Calculated properties

DFT-LDA gives tetragonal Ag8Ga (I4/mmm, No. 139) a density of states within about 0.4 eV of the Fermi level of 0.279 states/eV per atom.
r2SCAN meta-GGA gives Sc substituting for Ga in D03 Fe3Ga (Fm-3m) (12.5% Sc) a density of states within about 0.4 eV of the Fermi level of 0.678 states/eV per atom, a spin polarisation near the Fermi level of -48.92 %, a net spin moment of the cell of 60.84 μB and a largest spin moment on one atom of 2.736 μB.
WC gives Y3Ir2Pd (Cmmm) a density of states within about 0.4 eV of the Fermi level of 0.449 states/eV per atom.
r²SCAN+rVV10 predicts that Co substituting for Ni in Pt7Ni (Fm-3m) (1 in 4) has a density of states within about 0.4 eV of the Fermi level of 1.167 states/eV per atom, a spin polarisation near the Fermi level of -25.37 % and a largest spin moment on one atom of 2.345 μB.
vdW-DF2 predicts that the neutral Va_Al defect (5-fold site) in orthorhombic Ag4Al3La2Zn (C222, No. 21) (30-atom cell) has a density of states within about 0.4 eV of the Fermi level of 0.712 states/eV per atom.
HSE06 hybrid DFT predicts that Ga substituting for Al (site 1 of 3) in Y2IrPt3Al4 (P-4m2) (1 in 16) has a density of states within about 0.4 eV of the Fermi level of 0.445 states/eV per atom.
r2SCAN meta-GGA gives a neutral Au-on-Mg antisite (site 2 of 2) in Mg2Au (Pnma) (24-atom cell) a density of states within about 0.4 eV of the Fermi level of 0.310 states/eV per atom.
DFT-LDA predicts that the P_Se defect (site 3 of 3) in monoclinic AuSe5Y6 (C2/m, No. 12) (6.67% P) has a density of states within about 0.4 eV of the Fermi level of 0.410 states/eV per atom.
HSE06 hybrid DFT gives the neutral Va_In defect (site 2 of 2) in orthorhombic AgCuIn4 (Fmmm, No. 69) (24-atom cell) a density of states within about 0.4 eV of the Fermi level of 0.340 states/eV per atom.
GGA-PBEsol gives S substituting for O (next to 2 Hf and 1 W) in Hf2WTiO8 (C2) (1 in 24) (remark: doubtful: this method may have relaxed the cell to another structure than the given one) a density of states within about 0.4 eV of the Fermi level of 0.293 states/eV per atom, a net spin moment of the cell of 0.000 μB and a largest spin moment on one atom of 0.000 μB.
GGA-PBEsol gives the Sn_W defect in hexagonal Rh3W (P63/mmc, No. 194) (25% Sn) a density of states within about 0.4 eV of the Fermi level of 0.740 states/eV per atom.
HSE06 hybrid DFT gives TaCo2Ni (R-3m) a density of states within about 0.4 eV of the Fermi level of 0.440 states/eV per atom.
SCAN+rVV10 gives the neutral Al_Sc defect (site 1 of 4) in tetragonal Al2Sc9Zr (P4/mmm, No. 123) (24-atom cell) a density of states within about 0.4 eV of the Fermi level of 1.199 states/eV per atom.
r2SCAN meta-GGA predicts that Ag substituting for Pd (site 2 of 3) in Hf4RhPd3 (Pm) (1 in 12) has a density of states within about 0.4 eV of the Fermi level of 0.722 states/eV per atom.
vdW-DF-cx predicts that a neutral Ge-on-Sn antisite (next to 1 Si and 3 Sn) in Sn3Ge7Si2 (P3m1) (36-atom cell) (remark: doubtful) has a density of states within about 0.4 eV of the Fermi level of 0.131 states/eV per atom.
rVV10 predicts that monoclinic HfSe8Ta2Zr (C2/m, No. 12) has a density of states within about 0.4 eV of the Fermi level of 0.401 states/eV per atom.
DFT-LDA gives the Ir_Al defect (11-fold site) in trigonal Al3Cu2 (P-3m1, No. 164) (1 in 18) a density of states within about 0.4 eV of the Fermi level of 0.235 states/eV per atom.
rMS-RPBEl gives the Li_Si defect in hexagonal Co3Si (P63/mmc, No. 194) (25% Li) a density of states within about 0.4 eV of the Fermi level of 0.826 states/eV per atom, a spin polarisation near the Fermi level of -57.79 %, a net spin moment of the cell of 16.09 μB and a largest spin moment on one atom of 1.675 μB.
HSE06 hybrid DFT gives the Nb_Ti defect in GaNTi2 MAX phase (1 in 16) a density of states within about 0.4 eV of the Fermi level of 0.310 states/eV per atom.
HSE06 hybrid DFT predicts that the Zr_Sb defect in famatinite (Cu3S4Sb) (1 in 4) has a density of states within about 0.4 eV of the Fermi level of 0.283 states/eV per atom.
optB88-vdW predicts that Sn substituting for Fe in Fe2Al3Si (Fd-3m) (1 in 8) has a density of states within about 0.4 eV of the Fermi level of 0.499 states/eV per atom.
r2SCAN meta-GGA gives orthorhombic GeIr2SiZr2 (Pmn21, No. 31) a density of states within about 0.4 eV of the Fermi level of 0.513 states/eV per atom, a shear modulus (Hill average) of 108.6 GPa, a Young's modulus (Hill average) of 277.3 GPa, an energy of mixing from ZrIrGe and ZrIrSi in the Pnma structure of 0.272 meV/atom, a Poisson's ratio (Hill average) of 0.276 and a longitudinal speed of sound in a polycrystal of 5.589 km/s.
HSE06 hybrid DFT predicts that the neutral Va_Ni defect (15-fold site) in orthorhombic dinickel boride (Pnma, No. 62) (24-atom cell) has a density of states within about 0.4 eV of the Fermi level of 0.352 states/eV per atom.
HSE06 hybrid DFT predicts that the Cu_Ni defect in rhombohedral Al4CoNi2 (R-3m, No. 166) (1 in 8) has a density of states within about 0.4 eV of the Fermi level of 0.195 states/eV per atom.
DFT-LDA gives the Al_Si defect in tetragonal Co2HfSi2 (I4/mmm, No. 139) (1 in 10) a density of states within about 0.4 eV of the Fermi level of 0.578 states/eV per atom.
DFT-LDA predicts that the neutral La_Nb defect in tetragonal Al4LaNb2 (I4/mmm, No. 139) (28-atom cell) has a density of states within about 0.4 eV of the Fermi level of 0.649 states/eV per atom.
GGA-PBEsol predicts that Cu substituting for Rh in SrMgRh4 (F-43m) (6.25% Cu) has a density of states within about 0.4 eV of the Fermi level of 1.021 states/eV per atom.
revTPSS predicts that CoPdNi2Si4 (Pm) has a density of states within about 0.4 eV of the Fermi level of 0.286 states/eV per atom.
HSE06 hybrid DFT gives trigonal Sn2TaTi3 (P-3m1, No. 164) a density of states within about 0.4 eV of the Fermi level of 0.564 states/eV per atom.
r2SCAN meta-GGA gives Ca3LaPd4 (P4/mmm) a density of states within about 0.4 eV of the Fermi level of 0.351 states/eV per atom.
HSEsol predicts that a neutral Ag vacancy in a sheet of AgBrCl (36-atom cell) (remark: doubtful: the run may have ended in a false, metastable or unconverged electronic or spin state) has a density of states within about 0.4 eV of the Fermi level of 0.568 states/eV per atom.
GGA-PBEsol predicts that the Au_Pd defect in monoclinic La3Ni7Pd2 (C2/m, No. 12) (1 in 6) has a density of states within about 0.4 eV of the Fermi level of 0.757 states/eV per atom.